First-principles data

We ran HSE06 on r2SCAN geometries on an O atom (bonded to 1 In, 1 Ga and 1 Zn; to 1 In, 1 Ga and 2 Zn without the defect; 2.22 Å from the defect) at an O vacancy holding one H (charge +1; as H on metal; the missing O was bonded to 2 In and 1 Ga; nearest metals In at 2.0 Å, Ga at 2.0 Å, In at 2.1 Å, Ga at 3.0 Å and In at 3.5 Å) in low-density non-crystalline InGaZnO4 (mass density 5.24 g/cm³) (remark: such values missed their lab check; a learned potential made the glass; the sign means little, as η is near 1) and found that its quadrupole coupling C_Q of ¹⁷O is 3.42 MHz.